formula & symmetry & method & result & experiment \\
\hline
F$_{6}$NiSc & R$\bar{3}$, #148 & r²SCAN+U & electron effective mass m$_{n}$* (density of states) 12 m0; conduction band effective density of states N$_{c}$ at room temperature 1e+21 cm⁻³; separation between the lowest conduction band and the next one of the same spin 1.50 eV; effective mass of holes 5.0 m0; density of states effective mass of holes 9.2 m0; N$_{v}$ at room temperature 7.1e+20 cm⁻³ & - \\
ScMgPdIn & F-43m & r2SCAN meta-GGA & unscreened intraband plasma energy 5.44 eV; lowest plasmon energy 12.33 eV; plasmonic quality factor −ε$_{1}$/ε$_{2}$ at 633 nm 0.56; solar energy absorption of an opaque layer 40 %; VLT (10 nm film) 53 %; ⟨ε$_{2}$^inter⟩ (800–2500 nm) 29 & - \\
C$_{4}$Fe$_{5}$Sc$_{2}$ & Fmmm, #69 & r2SCAN meta-GGA & total magnetic moment per atom 0.34 μB/atom & - \\
Y$_2$ScAuN & P4/mmm & r2SCAN meta-GGA & atomic volume 19.9 Å³ per atom & - \\
FeSn$_{2}$Y$_{2}$ & C2/m, #12 & r2SCAN meta-GGA & C$_{44}$ 44.2 GPa; C$_{55}$ 36.6 GPa; C$_{66}$ 47.8 GPa; C$_{15}$ 0.5 GPa; C$_{25}$ 2.0 GPa; C$_{35}$ 3.5 GPa & - \\
Mg$_{4}$SiTe$_{6}$ & Cc, #9 & r²SCAN+rVV10 & number of electrons in occupied 3p states per Si atom 2.5; number of electrons in occupied 5s states per Te atom 1.8; normalized first moment of the occupied Te 5s projected density of states about the VBM -10.60 eV; number of electrons in occupied 5p states per Te atom 5.0; normalized first moment of the occupied Te 5p projected density of states about the VBM -2.03 eV & - \\
CuLa$_{2}$N & Cmcm, #63 & r2SCAN meta-GGA & E$_{f}$ -0.78 eV/atom & - \\
DyRbTe$_{3}$Zn & Cmcm, #63 & r²SCAN+rVV10 & bulk modulus K 24 GPa & - \\
AlPdTe$_{2}$ & R3m, #160 & r²SCAN+rVV10 & number of electrons in occupied 4d states per Pd atom 9.3; palladium 4d band centre (filled states only, Fermi level at zero) -3.80 eV; number of electrons in occupied 3p states per Al atom 1.9; number of electrons in occupied 5s states per Te atom 1.8; tellurium 5s band centre (filled states only, Fermi level at zero) -11.20 eV; number of electrons in occupied 5p states per Te atom 4.2 & - \\
AlVO4-type aluminum phosphate & - & HSE06 hybrid DFT & calculated energy band gap 7.70 eV & AlPO4 (phase not stated): optical gap 8.1 eV \\
HfMg$_{2}$N$_{4}$Nb & P2/m, #10 & r2SCAN meta-GGA & reflectance at a wavelength of 450 nm 30 %; reflectance at a wavelength of 550 nm 18 %; reflectance at a wavelength of 633 nm 11 %; reflectance at a wavelength of 650 nm 10 % & - \\
In5Te3 & Cmcm & r²SCAN+rVV10 & PDOS(E$_{F}$) of indium 5s orbitals per eV per atom of In 0.19; PDOS(E$_{F}$) of indium 5p orbitals per eV per atom of In 0.094; PDOS(E$_{F}$) of tellurium 5s orbitals per eV per atom of Te 0.018; PDOS(E$_{F}$) of tellurium 5p orbitals per eV per atom of Te 0.34 & - \\